Calculated properties

Compound, Symmetry, Functional, Remark, Result
Pt5RhO8, "P-4m2, No. 115", DFT-PBEsol, the magnetic order is undecided, maximum local magnetic moment 0.19 Bohr magnetons; magnetisation μ0M 0.03 T; magnitude of the spin polarisation of the Fermi-level density of states 1 %; energy by which FM order is favored over the best competing order 0.0 meV per magnetic atom
Rb2TlMgF6, Fm-3m, r²SCAN+U, -, volume 16.5 Å^3/atom
CsKFe4O7, "P312, No. 149", DFT-HSE06, -, calculated bandgap 3.28 eV
SrPd2Cu2Si4, "P42mc, No. 105", DFT-r2SCAN, -, net magnetic moment μ 0.00 μ_B/atom
Co6NiIr, "Fm-3m, No. 225", DFT-r2SCAN, -, mass density 10.96 g/cm3; E_compound − E_competing phases 24 meV/atom; atomisation energy per atom 5.00 eV/atom; electronic density of states at the Fermi level N(EF) 0.75 per eV per atom
U4BeSi3, "Pmm2, No. 25", DFT-r2SCAN, -, mass density 12.08 g/cm3; atomisation energy per atom 5.25 eV/atom; electronic density of states at the Fermi level N(EF) 0.75 per eV per atom
HfAuAl, R3m, DFT-r2SCAN, -, heat of formation -0.48 eV/atom
Rb2PdTeO5, "Imma, No. 74", DFT-r2SCAN, -, heat of formation -1.23 eV/atom